When an YGe/Ga2AsSb(001) stack is calculated with DFT-r2SCAN, the interface energy per unit area is -0.89 J m⁻². When Na0.5Ag0.5Ta0.5Sb0.5O3/KTaO3 on SrTiO3(001) is calculated with a dielectric-dependent hybrid + SOC (remark: this method failed a lab check: barrier for electrons), the conduction band offset E_c(KTaO3) − E_c(Na0.5Ag0.5Ta0.5Sb0.5O3) is -0.789 eV.